According to DFT-HSE06, the antimony-vacancy pair (Sb_Si–V_Si) in Si (in the lowest-energy configuration along its migration path) (remark: a rival form or path lies close; the same calculation in r2SCAN missed its lab check) has an algebraically smallest eigenvalue of Pij, the elastic dipole tensor, in the -1 charge state with EF at the valence-band edge (positive if the crystal expands) of -22.5 eV, an elastic dipole tensor, middle principal component, q = -1, EF at VBM, positive if the defect expands the lattice of 0.3 eV and a largest elastic dipole eigenvalue at charge -1, Fermi energy at the valence-band maximum (positive if the lattice expands) of 0.3 eV. At the DFT-r2SCAN level, the hydrogen-oxygen pair (H_i–O_i) in corundum (Al2O3) (ground-state configuration in each charge state) (remark: not checked against measurements) shows an algebraically smallest eigenvalue of Pij, the elastic dipole tensor, in the +1 charge state with EF at the valence-band edge (positive if the crystal expands) of 10.9 eV, an elastic dipole tensor, middle principal component, q = +1, EF at VBM, positive if the defect expands the lattice of 17.5 eV and a largest elastic dipole eigenvalue at charge +1, Fermi energy at the valence-band maximum (positive if the lattice expands) of 25.1 eV. At the DFT-PBEsol level, a gallium interstitial (Ga_i) in hexagonal La2O3 (P-3m1, trigonal) (in the lowest-energy configuration along its migration path) (remark: a rival form or path lies close; not checked against measurements) shows an algebraically smallest eigenvalue of Pij, the elastic dipole tensor, in the +1 charge state with EF at the valence-band edge (positive if the crystal expands) of 9.0 eV, an elastic dipole tensor, middle principal component, q = +1, EF at VBM, positive if the defect expands the lattice of 9.3 eV and a largest elastic dipole eigenvalue at charge +1, Fermi energy at the valence-band maximum (positive if the lattice expands) of 15.0 eV. According to DFT-PBEsol, the titanium-vacancy pair (Ti_Co–V_Co) in α-Co (in the lowest-energy configuration along its migration path) (remark: a rival form or path lies close; the same calculation in RPBE missed its lab check) has a lowest principal elastic dipole moment (positive sign: defect expands the lattice) of -3.0 eV, an intermediate eigenvalue of the elastic dipole tensor (positive for lattice expansion) of -2.2 eV and a largest eigenvalue of the defect force-dipole tensor (positive when the defect expands the lattice) of 2.2 eV. According to RPBE, a molybdenum-on-silicon antisite (Mo_Si) in tetragonal MoSi2 (remark: not checked against measurements) has a lowest principal elastic dipole moment (positive sign: defect expands the lattice) of 7.0 eV, an intermediate eigenvalue of the elastic dipole tensor (positive for lattice expansion) of 8.2 eV and a largest eigenvalue of the defect force-dipole tensor (positive when the defect expands the lattice) of 11.4 eV. According to DFT-HSE06, the vacancy-vacancy pair (V_O–V_O) in C-type Y2O3 (ground-state configuration in each charge state) (remark: the supercell may bias an open shell's anisotropy; not checked against measurements) has an algebraically smallest eigenvalue of Pij, the elastic dipole tensor, in the +1 charge state with EF at the valence-band edge (positive if the crystal expands) of -0.7 eV, an elastic dipole tensor, middle principal component, q = +1, EF at VBM, positive if the defect expands the lattice of 2.7 eV and a largest elastic dipole eigenvalue at charge +1, Fermi energy at the valence-band maximum (positive if the lattice expands) of 2.9 eV. According to DFT-HSE06, interstitial C in HfO2 (Pca21) (in the lowest form on its migration path) (remark: a rival form or path lies close; not checked against measurements) has an algebraically smallest eigenvalue of Pij, the elastic dipole tensor, in the -2 charge state with EF at the valence-band edge (positive if the crystal expands) of 2.5 eV, an elastic dipole tensor, middle principal component, q = -2, EF at VBM, positive if the defect expands the lattice of 13.0 eV and a largest elastic dipole eigenvalue at charge -2, Fermi energy at the valence-band maximum (positive if the lattice expands) of 25.5 eV. According to DFT-HSE06, the phosphorus-oxygen pair (P_C–O_i) in 4H-SiC (ground-state configuration in each charge state) (remark: not checked against measurements) has an algebraically smallest eigenvalue of Pij, the elastic dipole tensor, in the -1 charge state with EF at the valence-band edge (positive if the crystal expands) of 28.9 eV, an elastic dipole tensor, middle principal component, q = -1, EF at VBM, positive if the defect expands the lattice of 30.3 eV and a largest elastic dipole eigenvalue at charge -1, Fermi energy at the valence-band maximum (positive if the lattice expands) of 35.4 eV. At the DFT-HSE06 level, Ta on Zr's site next to a vacancy of Zr in monoclinic ZrO2 (P21/c) (in the lowest form on its migration path) (remark: a rival form or path lies close; not checked against measurements) shows an algebraically smallest eigenvalue of Pij, the elastic dipole tensor, in the -3 charge state with EF at the valence-band edge (positive if the crystal expands) of -5.4 eV, an elastic dipole tensor, middle principal component, q = -3, EF at VBM, positive if the defect expands the lattice of 1.0 eV and a largest elastic dipole eigenvalue at charge -3, Fermi energy at the valence-band maximum (positive if the lattice expands) of 12.0 eV. According to DFT-HSE06, cobalt replacing indium (Co_In) in bixbyite In2O3 (ground-state configuration in each charge state) (remark: the supercell may bias an open shell's anisotropy; not checked against measurements) has a lowest principal elastic dipole moment at charge 0 (positive sign: defect expands the lattice) of -9.4 eV, a second-largest principal component of the elastic dipole tensor for charge state 0 (positive if the defect expands the lattice) of -8.0 eV and a largest principal value of the elastic dipole tensor in charge state 0 (positive for lattice expansion) of -7.4 eV. According to DD-r2SCAN, the vacancy-hydrogen pair (V_B–H_i) in cubic BAs (ground-state configuration in each charge state) (remark: not checked against measurements) has an algebraically smallest eigenvalue of Pij, the elastic dipole tensor, in the -1 charge state with EF at the valence-band edge (positive if the crystal expands) of -3.7 eV, an elastic dipole tensor, middle principal component, q = -1, EF at VBM, positive if the defect expands the lattice of 2.1 eV and a largest elastic dipole eigenvalue at charge -1, Fermi energy at the valence-band maximum (positive if the lattice expands) of 5.8 eV. According to DD-r2SCAN, interstitial N in wurtzite AlN (P63mc) (in its lowest form at each charge) (remark: not checked against measurements) has an algebraically smallest eigenvalue of Pij, the elastic dipole tensor, in the -1 charge state with EF at the valence-band edge (positive if the crystal expands) of 5.6 eV, an elastic dipole tensor, middle principal component, q = -1, EF at VBM, positive if the defect expands the lattice of 13.2 eV and a largest elastic dipole eigenvalue at charge -1, Fermi energy at the valence-band maximum (positive if the lattice expands) of 24.3 eV. According to DFT-HSE06, O on As's site next to a vacancy of Ga in zinc-blende GaAs (F-43m) (in its lowest form at each charge) has an algebraically smallest eigenvalue of Pij, the elastic dipole tensor, in the -1 charge state with EF at the valence-band edge (positive if the crystal expands) of -20.2 eV, an elastic dipole tensor, middle principal component, q = -1, EF at VBM, positive if the defect expands the lattice of -15.1 eV and a largest elastic dipole eigenvalue at charge -1, Fermi energy at the valence-band maximum (positive if the lattice expands) of -5.0 eV. At the DD-r2SCAN level, the phosphorus-hydrogen pair (P_Si–H_i) in beta-Si3N4 (P63/m, hexagonal) (ground-state configuration in each charge state) (remark: not checked against measurements) shows an algebraically smallest eigenvalue of Pij, the elastic dipole tensor, in the -2 charge state with EF at the valence-band edge (positive if the crystal expands) of 5.3 eV, an elastic dipole tensor, middle principal component, q = -2, EF at VBM, positive if the defect expands the lattice of 11.7 eV and a largest elastic dipole eigenvalue at charge -2, Fermi energy at the valence-band maximum (positive if the lattice expands) of 16.8 eV. At the DFT-HSE06 level, the sodium-vacancy pair (Na_Zn–V_O) in ZnO (ground-state configuration in each charge state) (remark: not checked against measurements) shows an algebraically smallest eigenvalue of Pij, the elastic dipole tensor, in the -1 charge state with EF at the valence-band edge (positive if the crystal expands) of -3.8 eV, an elastic dipole tensor, middle principal component, q = -1, EF at VBM, positive if the defect expands the lattice of -3.5 eV and a largest elastic dipole eigenvalue at charge -1, Fermi energy at the valence-band maximum (positive if the lattice expands) of -0.5 eV. At the DFT-r2SCAN level, a vacancy of Be in wurtzite BeO (P63mc) (in its lowest form at each charge) (remark: not checked against measurements) shows a lowest principal elastic dipole moment at charge 0 (positive sign: defect expands the lattice) of 1.2 eV, a second-largest principal component of the elastic dipole tensor for charge state 0 (positive if the defect expands the lattice) of 2.1 eV and a largest principal value of the elastic dipole tensor in charge state 0 (positive for lattice expansion) of 5.3 eV.